Calculated properties

Y2Sc5AlN8 (space group C2/m), P substituting for N (next to 4 Sc and 2 Y), 1 in 16
functional: MACE-MPA-0 (machine-learned potential)
substitution energy: 2.9 eV

ScPd₅Te (space group P4/mmm, No. 123), bromine substituting for tellurium (BrTe), 1 in 4
functional: r2SCAN+rVV10+SOC
remark: doubtful: it includes the strain energy of another functional's geometry
substitution energy: 1.1 eV

Al (space group I4/mmm), (110) surface, 10.0 Å film
functional: optB86b-vdW
remark: doubtful: it includes the strain energy of another functional's geometry
surface energy: 1.1 J/m²
expt.: Al (phase not stated): mean surface energy 1.08 J/m² (at melting point)

InAl₄P₂As₃(100) surface (space group Imm2, No. 44), 8.0 Å film
functional: DFT (PBEsol)
ionization potential: 5.2 eV

La₂AuZnSi₂(112̄0) surface (space group P6̄m2, No. 187), 4.3 Å film
functional: HSEsol
theoretical band gap: 0.0 eV

In3Ga4As2Sb5 (space group P1), Ge substituting for As (next to 3 Ga and 1 In), 1 in 4
functional: hybrid DFT (HSE06)
theoretical gap between filled and empty levels: 0.000 eV

LuCuCoAs₂ (space group F222, No. 22)
functional: SOGGA
density of states within about 0.4 eV of the Fermi level: 0.518 states/eV per atom

Ca₂RuZn₃ (space group R3̄m, No. 166), europium substituting for calcium (EuCa), 1 in 8
functional: PBEsol+U
density of states within about 0.4 eV of the Fermi level: 0.521 states/eV per atom
spin polarisation near the Fermi level: 1.79 %
net spin moment of the cell: 7.228 μB
largest spin moment on one atom: 6.729 μB